Simulation summary

Task: estimate the r2SCAN meta-GGA result for cubic Ti2IrRh (space group Fm-3m).
Answer: DOS near EF (about ±0.2 eV) 1.257 states/eV per atom, mean Fermi speed 3.412 10⁵ m/s, unscreened plasma energy averaged over polarisation directions 5.890 eV and orientation-averaged ρλ product 5.914 10⁻¹⁶ Ω m²

Q: What does r2SCAN meta-GGA give for tetragonal CdAg (space group P4/nmm)?
A: The DOS near EF (about ±0.2 eV) is 0.250 states/eV per atom, the mean Fermi speed is 13.13 10⁵ m/s, the unscreened plasma energy averaged over polarisation directions is 8.955 eV, the ωp (basal plane) is 9.179 eV, the bare c-axis plasma frequency ωp,c is 8.491 eV and the orientation-averaged ρλ product is 9.497 10⁻¹⁶ Ω m².

Q: What does r2SCAN meta-GGA give for MgScAu2 (space group Fm-3m)?
A: The DOS near EF (about ±0.2 eV) is 0.476 states/eV per atom, the mean Fermi speed is 7.834 10⁵ m/s, the unscreened plasma energy averaged over polarisation directions is 6.709 eV and the orientation-averaged ρλ product is 9.300 10⁻¹⁶ Ω m².

Task: estimate the HSE06 hybrid DFT result for orthorhombic V2H (space group C222) (same cell size and shape as Ta2H).
Answer: DOS near EF (about ±0.2 eV) 0.462 states/eV per atom and mean Fermi speed 3.801 10⁵ m/s

Task: estimate the DFT (PBEsol) result for monoclinic InHgBi2P2 (space group Pm) (same cell size and shape as InHgBi2As2).
Answer: DOS near EF (about ±0.2 eV) 0.440 states/eV per atom

Task: estimate the r2SCAN+D3(BJ) result for ZrTe2 (space group R-3m) (-1.2% uniaxial strain along [11-20]).
Answer: DOS near EF (about ±0.2 eV) 0.226 states/eV per atom, mean Fermi speed 4.485 10⁵ m/s, energy relative to the unstrained structure 1.069 meV atom⁻¹ and σ_uniaxial (tensile > 0) -0.800 GPa

Task: estimate the HSE03 result for trigonal Hf2Zr2CN3 (space group P-3m1).
Answer: DOS near EF (about ±0.2 eV) 0.222 states/eV per atom

Task: estimate the MS1 result for tetragonal YZrZn2 (space group P4/mmm).
Answer: DOS near EF (about ±0.2 eV) 0.749 states/eV per atom and mean Fermi speed 2.682 10⁵ m/s

Q: What does WC give for tetragonal LaNiSi (space group I41md)?
A: The DOS near EF (about ±0.2 eV) is 0.776 states/eV per atom.

Task: estimate the rSCAN result for ZnZrIrNi (space group F-43m) (on the lattice of MgZrIrNi).
Answer: DOS near EF (about ±0.2 eV) 0.622 states/eV per atom and mean Fermi speed 4.267 10⁵ m/s

Q: What does DFT (PBEsol) give for orthorhombic LaCuGa2Al (space group Imm2) (same cell size and shape as LaPtGa2Al)?
A: The DOS near EF (about ±0.2 eV) is 0.285 states/eV per atom, the unscreened plasma energy averaged over polarisation directions is 4.258 eV and the orientation-averaged ρλ product is 19.28 10⁻¹⁶ Ω m².

Q: What does SG4 give for tetragonal Ti2PtNiCu2Al2 (space group P-4m2) (remark: doubtful: the average over energy may be far from the value at the Fermi level itself, and can even change the other way)?
A: The DOS near EF (about ±0.2 eV) is 0.460 states/eV per atom.